- protolytic elimination of HCl from WCl₄I + HI to form WCl₃I₂ in the gas phase: PW6B95-D3(BJ)//ωB97X-D3(BJ) (remark: the same calculation in ωB97M-V missed its lab check on activation energies; strong spin-orbit coupling is left out) enthalpic barrier at 298 K from infinitely separated reactants along the doublet reaction path 9.8 kJ/mol
- protolytic elimination of HF from SiF₂(OH)₂ + H₂O to form SiF(OH)₃ in the gas phase: PW6B95-D3(BJ)//ωB97X-D3(BJ) (remark: the same calculation in ωB97M-V missed its lab check on activation energies) ΔH‡ (298 K, singlet path, vs. separated reactants) 83.9 kJ/mol